optB88-vdW//r2SCAN+rVV10 gives the reaction [C2H3O2]* + RuCp2 → C5H5* + [C2H3O2]Ru(C5H5) (RuCp2 = bis(cyclopentadienyl)ruthenium) at a full inhibitor layer of acetic acid (bound by AcOH + OH* → C2H3O2* + H2O; 0.7 per nm²) on SiOCH, modeled as methylated amorphous SiO2 with 2.8 Si-CH3 and 1.4 OH per nm² (slab cell with a surface area of 1.45 nm²) (remark: not checked against measurements; a higher saddle may lie on the way; from a constrained structure, not a true saddle; one patch of a glass that a learned potential made; the slab may have a lower form) a transition-state energy (relative to the separated reactants) of 2.77 eV and an activation barrier (from the adsorbed state) of 3.50 eV.